First-principles data

RuFe3Sc2 in P63/mmc, neutral iron vacancy; r²SCAN+rVV10; ΔM_tot per vacancy: -1.35 μ_B
Ti4N in Cmmm; r²SCAN+rVV10; net magnetization: 0.00 μB per atom
W5Nb2Ta5(010) slab in C2/m; r²SCAN; surface energy: 2.87 J/m^2
Ti2SrBaO6(101) slab in P4/mmm; r²SCAN; surface energy: 1.22 J/m^2
GaNiLa2 in P21/m, interstitial boron; r²SCAN; E_bind (single B interstitial): -0.35 eV; change in cell volume induced by one extra boron atom: 11.3 Å^3; net cell magnetic moment change ΔM for one added B atom: 0.00 μ_B
Co3FeB4(012) slab in Pm; RPBE; RPBE-calculated hydrogen adsorption energy ΔE_H*: -0.281 eV; RPBE-calculated adsorption energy E_ads for CO: -1.41 eV; RPBE adsorption energy of H relative to that of CO: 1.13 eV
CrSiTe3 in R-3; r²SCAN+rVV10; computed monolayer Eg,dir − Eg: 0.28 eV; ionisation energy of a free-standing layer: 5.22 eV; work function difference ΔΦ between the two faces of a free-standing layer: 0.00 eV; computed ΔEg (free-standing 1L − bulk): 0.14 eV; net magnetic moment per unit area of a freestanding monolayer: 15.0 μB per nm²
Al8In3CoSb12 in P1; r²SCAN+rVV10; modulus of elasticity in shear: 23 GPa; Young's modulus (Y): 60 GPa
Rh2Sr3Sb2 in Pbcm; r²SCAN+rVV10; D_calc: 6.43 g/cm^3; E_hull (compound itself excluded from the hull): -17 meV/atom; cohesive energy per atom: 4.21 eV atom⁻¹; N(EF): 0.28 per eV per atom
SnSr in Cmcm; r²SCAN; D_calc: 4.91 g/cm^3; E_hull (compound itself excluded from the hull): -77 meV/atom; cohesive energy per atom: 3.32 eV atom⁻¹; N(EF): 0.37 per eV per atom [expt.: density 5.02 g/cm³ (CrB type, X-ray diffraction)]
inverse spinel Ga2FeO4 in Imma; r²SCAN+U; modulus of elasticity in shear: 78 GPa; Young's modulus (Y): 207 GPa
GaMg2CuSe4 in I-42m; the study of doping limits (r²SCAN, against HSE06's band edges); n-type doping limit below the conduction band minimum: 0.57 eV; p-type doping limit relative to the valence band maximum: 0.61 eV; minimum of the electron and hole doping limits: 0.57 eV
IrNi3Si8 in Pm-3m; r²SCAN; enthalpy of formation: -0.41 eV atom⁻¹
Tl2Y5Te2 in Cmce; r²SCAN+rVV10; ΔE for the lowest-energy site swap of two unlike atoms: 0.79 eV
MgCd3Te4 in Amm2, As on Te's site; the study of a defect (r²SCAN+rVV10, against HSE06's band edges, with one trapped carrier's self-interaction removed); E_f(defect) at EF = (EV + EC)/2 for the most favorable chemical potentials: 0.52 eV
ZnCu2GeSeS3(001) slab in Cm; r²SCAN+rVV10; surface energy: 0.62 J/m^2